Computed values

Compound  System  Theory  Remark  Highest H vibrational frequency in the harmonic approximation [cm^-1]  Bader charge of H [e]
substitutional H on an O site (H_O) in amorphous InGaZnO₄ quenched at 3 K/ps  Zn–H–Zn bridge in charge state +1, bonds of 1.66 and 1.69 Å, min. H···O separation 2.65 Å  r²SCAN  a learned potential made the glass; this method's wavenumbers just missed their lab check  1494  -0.42
interstitial H in amorphous Ga-Zn oxide (Ga:Zn = 1:5)  charge -1, with H bonded to Zn at 1.66 Å, Zn at 1.68 Å, and 2.61 Å from the nearest O  r²SCAN  a learned potential made the glass; this method's wavenumbers just missed their lab check  1388  -0.40